CHCOH/Cu(111) adsorption system by detailed balance with unit sticking on optB88-vdW//rev-vdW-DF2 (remark: the same calculation in rev-vdW-DF2 missed its lab check on binding energies) → common logarithm of the desorption rate coefficient k_des in s⁻¹ at 200 °C -1.3, common logarithm of the desorption rate coefficient k_des in s⁻¹ at 300 °C 2.0, common logarithm of the desorption rate coefficient k_des in s⁻¹ at 400 °C 4.3
Gd,Nb-codoped polar orthorhombic HfO₂ (Pca2₁) with 12.5% Gd and 12.5% Nb on the cation sites, stress-free, Hf₂₄Gd₄Nb₄O₆₄ SQS supercell, one configuration by r²SCAN+rVV10 → mass per unit volume 9.693 g/cc, ω_eff of the polar phonons 290 1/cm
outward diffusion of C at the Ru/Si-terminated CsCl-type RuSi(110) surface, 1.4 C nm⁻², initial state: lowest-energy site 2.15–4.3 Å deep, final state: lowest-energy site ≤ 2.15 Å deep by BEEF-vdW + harmonic transition-state theory on rescaled rev-vdW-DF2 geometries and vibrations (remark: not checked against measurements) → base-10 logarithm of the rate constant in s⁻¹ at 200 °C -6.4, base-10 logarithm of the rate constant in s⁻¹ at 300 °C -3.0, base-10 logarithm of the rate constant in s⁻¹ at 400 °C -0.6
a-InGaZnO₄, O atom (bonded to 2 In and 1 Ga; 3.11 Å from the defect) at an O vacancy (charge 0; the missing O was bonded to 3 In and 1 Zn; nearest metals Zn at 1.6 Å, In at 2.0 Å, In at 2.3 Å, In at 2.5 Å and Zn at 3.0 Å) by LAK on r²SCAN geometries (remark: such values missed their lab check; a learned potential made the glass) → ¹⁷O C_Q 4.10 MHz